Computed values

We ran LDA on BiCoTi (space group F-43m, cubic) and found that its conduction-band effective mass is 2.03 m_e.
We ran TASK on Cs2RbAs (space group Fm-3m, cubic) and found that its conduction-band effective mass is 0.50 m_e.
When InGa2BP3Sb (space group Amm2) is calculated with PBEsol, the conduction-band effective mass is 0.26 m_e.
When TiSrBaSe4 (space group P21/m, monoclinic) is calculated with TASK, the conduction-band effective mass is 1.86 m_e.
We ran r2SCAN+rVV10 on CdZnAs2O7 (space group Cc, monoclinic) and found that its conduction-band effective mass is 0.31 m_e.
We ran WC on Sc4HgSb4S (space group R3m, rhombohedral) and found that its conduction-band effective mass is 0.38 m_e.
When AlGa3SeTe5 (space group Cm, monoclinic) is calculated with PBEsol, the conduction-band effective mass is 0.15 m_e.
When RhSrRbF6 (space group P312, trigonal) is calculated with HISS (remark: doubtful), the conduction-band effective mass is 3.80 m_e.
We ran r2SCAN on ScYN2 (space group Pmmm) (remark: doubtful) and found that its conduction-band effective mass is 0.22 m_e.
When AgIn3La2S8 (space group Imm2, orthorhombic) is calculated with MVS, the conduction-band effective mass is 0.21 m_e.
We ran r2SCAN on ZnCdGeO4 (space group Pmc21, orthorhombic) and found that its conduction-band effective mass is 0.18 m_e.
We ran r2SCAN on Hg2ZnRb3Cs3Te3 (space group Imm2, orthorhombic) (remark: doubtful) and found that its conduction-band effective mass is 0.37 m_e.
When HgSb2Se2Cl2 (space group C2/m, monoclinic) is calculated with r2SCAN+D3(BJ), the conduction-band effective mass is 0.21 m_e.
When AlGa4In2N7 (space group Imm2, orthorhombic) is calculated with BEEF-vdW, the conduction-band effective mass is 0.14 m_e.
We ran rVV10 on In2Ca2S5 (space group P-3m1, trigonal) and found that its conduction-band effective mass is 0.17 m_e.
When Cd4PbS5 (space group R3m) is calculated with WC, the conduction-band effective mass is 0.23 m_e.
When MgSrOTe (space group P63mc, hexagonal) is calculated with HSE06, the conduction-band effective mass is 0.29 m_e.
When AlBeSiPN2 (space group Cc, monoclinic) is calculated with r2SCAN+D3(BJ), the conduction-band effective mass is 0.56 m_e.
We ran r2SCAN+D4 on Cd7S4TeSe2 (space group Cm, monoclinic) and found that its conduction-band effective mass is 0.12 m_e.
When Hg2CaSr3Ge2 (space group P-4m2, tetragonal) is calculated with HSE06 (remark: doubtful: the gap is so narrow that the bands may be inverted), the conduction-band effective mass is 0.09 m_e.
When Sn2AsPS6 (space group R3, rhombohedral) is calculated with r2SCAN+rVV10 (remark: doubtful), the conduction-band effective mass is 0.44 m_e.
We ran r2SCAN on antifluorite Li2O and found that its conduction-band effective mass is 0.51 m_e.
We ran MS-PBEl on BAl4As4Sb (space group I-4m2) and found that its conduction-band effective mass is 0.21 m_e.
When ZrZnO3 (space group R-3, rhombohedral) is calculated with r2SCAN, the conduction-band effective mass is 1.98 m_e.